DFT results

[r2SCAN ΔSCF on r2SCAN+rVV10 geometries] (0001)-oriented wurtzite-phase ZnO, surface-hydroxylated to 5.6 bridging OH groups/nm², Zn atom (in CH3Zn; bonded to C, and to 2 O of the surface) of the adsorbed product of the step O-H* + ZnMe2 → O-ZnMe* + CH4, θ = 0.92 nm⁻² (remark: its lab check passed, but had no case like this; the slab has an unscreened polarization field; the product may have lower forms): final-state contribution to the Zn 2p3/2 core-level shift relative to the substrate peak = -0.06 eV